We ran r²SCAN on Mg$_3$RhSn [Cmcm] and found that its average volume per atom is 19.4 Å^3/atom.
When thorium(IV) silicate [P2$_1$/c] is calculated with r2SCAN+rVV10, the ρ$_{calc}$ is 7.28 g/cm^3, the decomposition energy (negative if stable) is -16 meV per atom and the cohesive energy is 7.43 eV atom⁻¹. Experiment gives it a density of 7.1 g/cm³ (huttonite (monazite type), single crystal, natural mineral, specific gravity).
We ran r²SCAN on strontium orthogermanate [P2$_1$/c] and found that its ρ$_{calc}$ is 4.95 g/cm^3, its decomposition energy (negative if stable) is -51 meV per atom and its cohesive energy is 5.41 eV atom⁻¹.
We ran r²SCAN on Ti4Co3 [R-3] and found that its largest site-resolved magnetic moment is 1.34 μ_B, its magnetization is 0.44 T, its spin polarization ratio at the Fermi energy (absolute value) is 44 % and its energy gain of the FM state over the most stable alternative spin configuration is 43 meV per magnetic atom.
We ran Meep, on r2SCAN on YGeH [Cmcm] and found that its wire-grid PER at 193 nm is 17.0 dB and its wire grid polarizer transmission (193 nm) is 30 %.
When the Cu3Au-type Ni$_3$Pt(1 1 0) surface is calculated with r²SCAN, the work function φ is 4.58 eV.
We ran HSE06 on Tl$_2$Cu$_2$SnS$_4$ [Ibam] and found that its net magnetization is 0.00 μ_B/atom.
We ran r²SCAN on Li$_2$Ni$_3$Zn$_4$ [P$\bar{3}$m1] and found that its B$_0$ is 100 GPa.